bare W(110) versus amorphous Si3N4 with 4.3 NH2 and 4.3 NH per nm², initial uptake of SiH2I2 after the inhibitor aniline (100 Pa; a full layer wherever it stays), precursor at 10 Pa; transition-state theory on optB88-vdW//r2SCAN+rVV10 (no better than guessing on published processes) (remark: r2SCAN+rVV10 missed its lab check on sticking probabilities; first steps on ideal surfaces, not a film's selectivity; one patch of a glass that a learned potential made; the slab has a lower form; this approach missed its lab check on selectivity; uptake on W(110) may be too high); log10 of the uptake rate on W(110) over that on Si3N4 (250 °C): 1.0; log10 of the uptake rate on W(110) over that on Si3N4 (400 °C): 2.1; log10 of the uptake rate on W(110) over that on Si3N4 (550 °C): 2.7